Simulation summary

rev-vdW-DF2 run on surface-bound CH2CCH on IrSi (011) in the b < a < c axis setting, Si-terminated finished: net QTAIM charge on the adsorbate = -1.43 e, work function change upon adsorption at one adsorbate per 1.57 nm² = -0.20 eV, largest harmonic frequency of the adsorbed species = 3113 cm⁻¹